Computed values

Formula	Symmetry	System	Functional	Remark	Result
(112̄0) rhombohedral YNi₄GaAl₂ surface	R3̄m	4.0 Å slab	DFT-PBEsol	-	surface energy per unit area 1.76 J m⁻²
(112̄0) trigonal Nb₄W₂Mo₃ surface	P3̄m1	9.0 Å slab	DFT (r2SCAN)	-	mean nearest-neighbour distance 2.691 Å; distance between the top and bottom atomic planes of the slab 6.779 Å; shortest interatomic distance d_min 2.639 Å
rhombohedral MgNi₂AsO₆	R3	Si substitutional on As, 1 out of 4	DFT-PBEsol	-	electronic DOS in a window of about ±0.4 eV centered on the Fermi energy 0.288 states/eV per atom; spin polarization ratio near the Fermi energy 47.89 %; net magnetic moment of the simulation cell (spin only) 10.99 μB; maximum spin magnetic moment on a single atom 1.278 μB
hexagonal AuAl	P6̄m2	In substitutional on Al, 8.33% In-doped	rev-vdW-DF2	-	electronic DOS in a window of about ±0.4 eV centered on the Fermi energy 0.276 states/eV per atom
tetragonal Mn₂Pd₃	I4/mmm	-	MACE-MPA-0 (machine-learned potential)	not the ground state	Voigt–Reuss–Hill shear modulus 33.49 GPa; Hill-averaged Young's modulus 93.28 GPa; elastic stiffness c11 162.1 GPa; elastic stiffness c12 128.2 GPa; elastic stiffness c13 142.9 GPa; elastic stiffness c33 151.4 GPa
(112̄0) rhombohedral KScS₂ surface	R3̄m	7.6 Å slab	hybrid DFT (HSE06)	-	E_vac − E_CBM 2.05 eV
(001) monoclinic Y₂Ta₂C₃ surface	C2/m	10.9 Å slab	r²SCAN+D3(BJ)	-	electron work function 3.91 eV
monoclinic Ca₃Mg₂Al	P2/m	neutral Mg on the Al site, 48-atom supercell, elemental reference states	rev-vdW-DF2	doubtful: it includes the strain energy of another functional's geometry	E_f 0.24 eV
cubic Zr₇Te	Fm3̄m	P substitutional on Te, 1 out of 4	r²SCAN-L	doubtful: it includes the strain energy of another functional's geometry	substitution energy E_sub 0.23 eV
rhombohedral CaTlTeI	R3m	two-dimensional (2D) nanosheet, 2L	r²SCAN+rVV10	-	cleavage energy E_cl 0.46 J m⁻²
monoclinic Ti₂Te₃	C2/m	-	DFT (LDA)	doubtful: it includes the strain energy of another functional's geometry	ΔH_f -0.73 eV/atom
Fe6PtPdNi4	P4mm	-	DFT-PBEsol	-	electronic DOS in a window of about ±0.4 eV centered on the Fermi energy 0.804 states/eV per atom; spin polarization ratio near the Fermi energy -43.27 %; maximum spin magnetic moment on a single atom 2.753 μB